Calculated properties

Crystal, Space group, Theory, Result
orthorhombic Zr7Co2Au2, No. 44, r2SCAN, reflectance (450 nm) 51 %; reflectance (550 nm) 54 %; reflectance (633 nm) 56 %; reflectance (650 nm) 58 %
trigonal Nb6C2N, No. 164, r2SCAN, mean interband ε2 from 800 to 2500 nm 45
CoZr2S4, Cm, r2SCAN, mean electron mass 0.63 m_e
Y2Sc2CSb2, I4/mmm, r2SCAN, absorption of a small sphere in water (400 to 700 nm) 12 μm²/μm³; absorption of a small sphere in water (700 to 1350 nm) 9.5 μm²/μm³